Simulation summary

Formula  Symmetry  Theory  Remark  Result  lab value
(100)-oriented Ca₃GaAs₃ surface  Pnma, #62  r2SCAN meta-GGA  may be polar  surface energy γ 0.98 J/m^2  -
Cs₂MnCl₄  I4/mmm, #139  r2SCAN+U+rVV10  -  E_form -2.07 eV/atom  Cs2MnCl4 (phase not stated): formation enthalpy = -333.8 kcal/mol (298 K, solution calorimetry)